Crystal, Space group, Case, Method, Computed band gap [eV]
Zr3GeMo8O32, C2, non-spin-polarized, r2SCANh, 3.87